Simulation summary

| Compound | Symmetry | Theory | Static dielectric constant |
|---|---|---|---|
| InTe (indium telluride) | P63/mmc | r2SCAN and r2SCAN+rVV10 | 10.4 |